LuInSe2 (lutetium indium selenide) [R3m, #160], (0001) biaxial strain, ε = +1% by HSE → lowest zone-centre optic mode frequency (negative when imaginary) 38.40 cm-1
Ra2LaSbO6 [R-3, #148], [11-20] axis strained uniaxially by +1.5% by r²SCAN → lowest zone-centre optic mode frequency (negative when imaginary) 23.34 cm-1, relative permittivity ε_r (electronic contribution, averaged over directions) 4.063, directionally averaged long-wavelength refractive index 2.016
Sr2FeO2F2 [I4/mmm, #139] by HSE → lowest zone-centre optic mode frequency (negative when imaginary) 118.8 cm-1
Ca2Mg2AsS2Cl [Imm2, #44] by r2SCAN+D3(BJ) → lowest zone-centre optic mode frequency (negative when imaginary) -72.26 cm-1, relative permittivity ε_r (electronic contribution, averaged over directions) 5.362, directionally averaged long-wavelength refractive index 2.316
Ti4ZnInC2 (titanium zinc indium carbide) [P-6m2, #187] by HSE → lowest zone-centre optic mode frequency (negative when imaginary) 77.24 cm-1
δ-Pd2Al3, at 4.5 GPa by DFT-LDA → lowest zone-centre optic mode frequency (negative when imaginary) 159.1 cm-1
ordered Cd0.4Hg0.4Zn0.2S [R3m, #160] by r²SCAN → lowest zone-centre optic mode frequency (negative when imaginary) 18.80 cm-1
Ca5Au2O8 (calcium gold oxide) [I4/mmm, #139] by GGA-PBEsol → lowest zone-centre optic mode frequency (negative when imaginary) -79.29 cm-1
Zn2SnPbSb4 (zinc tin lead antimonide) [I-4, #82], at 1.5 GPa by PET-OMat-S (machine-learned potential) → lowest zone-centre optic mode frequency (negative when imaginary) 37.21 cm-1
vacancy-ordered double perovskite cesium zirconium bromide by GGA-PBEsol → lowest zone-centre optic mode frequency (negative when imaginary) 28.18 cm-1, relative permittivity ε_r (electronic contribution, averaged over directions) 3.637, directionally averaged long-wavelength refractive index 1.907, birefringence (n_e − n_o) 0.000
Rb3BAs2 [C2/c, #15], at 4.5 GPa by GGA-PBEsol → lowest zone-centre optic mode frequency (negative when imaginary) 42.02 cm-1
Ba3SrAg4Se6 [Cm], -1.5% biaxial strain in the (100) plane, other dimensions held by PET-OMat-S (machine-learned potential) → lowest zone-centre optic mode frequency (negative when imaginary) 37.25 cm-1
Ru-Rh compound RuRh5 [Cmmm, #65] by r²SCAN → lowest zone-centre optic mode frequency (negative when imaginary) 154.1 cm-1
Ta-Pt-Ga compound Ta2PtGa3 [R-3m, #166], at the lattice parameters of Ta2PtCu3 by GGA-PBEsol → lowest zone-centre optic mode frequency (negative when imaginary) 53.36 cm-1
Ni-Au-Sn compound NiAuSn2 [P-3m1, #164] by HSE → lowest zone-centre optic mode frequency (negative when imaginary) 87.30 cm-1
Hf2Ti2O [P4/mmm] by rev-vdW-DF2 → lowest zone-centre optic mode frequency (negative when imaginary) 115.6 cm-1